Calculated properties

formula; space group; case; theory; ionization energy [eV]
Ag2PdO2(110) surface; C2/m; d_slab = 5.6 Å; DFT-r2SCAN; 5.7